First-principles data

1. the reaction SiH2OCH(CH3)2* → CH3CH(CH3)O* + SiH2* on Si-terminated C54-TiSi2(111): optB88-vdW//rev-vdW-DF2 (remark: the same calculation in rev-vdW-DF2 missed its lab check) transition-state energy relative to the adsorbed reactant 0.35 eV
2. Rh on Ru's site in amorphous Ru46W28N26, mean over sites: PBEsol on r2SCAN geometries (remark: not checked against measurements; a learned potential made the glass; some hops end in hardly any well; only 2 sites gave a value; sites were chosen for an easy hop of the host's atom) migration energy for exchange with a neighbouring Ru vacancy 0.63 eV, ΔQ relative to Ru self-diffusion (ΔE_m − E_b, vacancy mechanism, E_b > 0 for attraction) -0.37 eV